Computed values

| Compound | Symmetry | Theory | Calculated band gap [eV] |
|---|---|---|---|
| AgBi3O4Br2 | Amm2 | r²SCANh | 3.02 |
| NaH2P3O6F6 | C2/c | PBE0 | 8.40 |
| hexagonal LiKSO4 | - | DFT-HSE06 | 7.19 |
| MoHgLiO4 | P-1 | DFT-HSE06 | 3.68 |